crystal  system  theory  remark  result
OH-terminated amorphous SiO₂ (4.1 OH nm⁻²)  reaction [C2H3O2]* + Ru(tmm)(CO)3 → [C2H3O2]Ru(tmm)(CO)2* + CO (Ru(tmm)(CO)3 = tricarbonyl(trimethylenemethane)ruthenium) at a full inhibitor layer of acetic acid (bound by AcOH + OH* → C2H3O2* + H2O; 3.4 per nm²), less one molecule per cell,, supercell area 1.45 nm², p_gas = 10 Pa  transition-state theory on rev-vdW-DF2//r2SCAN+rVV10  not checked against measurements; an unconfirmed saddle; one patch of a glass that a learned potential made; the slab has a lower form; with estimated vibrations  lg(r_net / s⁻¹) per site, competing pathways excluded, T = 150 °C -17.7; lg(r_net / s⁻¹) per site, competing pathways excluded, T = 250 °C -14.5; lg(r_net / s⁻¹) per site, competing pathways excluded, T = 350 °C -12.4
β-Si3N4(0001) with 6.0 OH and 6.0 NH per nm²  reaction N-H* + Ru(EtCp)(NC4H4) → N-Ru(EtCp)* + pyrrole (Ru(EtCp)(NC4H4) = (ethylcyclopentadienyl)(pyrrolyl)ruthenium), 1.50 nm² cell, gas at 10 Pa  transition-state theory on optB88-vdW//r2SCAN+rVV10  r2SCAN+rVV10 missed its lab check on sticking probabilities; a higher saddle may lie on the way; other bonds change too; the saddle may be that of another motion; the slab has a lower form; with estimated vibrations  lg(r_net / s⁻¹) per site, competing pathways excluded, T = 150 °C -6.7; lg(r_net / s⁻¹) per site, competing pathways excluded, T = 250 °C -4.6; lg(r_net / s⁻¹) per site, competing pathways excluded, T = 350 °C -3.3; lg(r_net / s⁻¹) per site, competing pathways excluded, T = 450 °C -2.4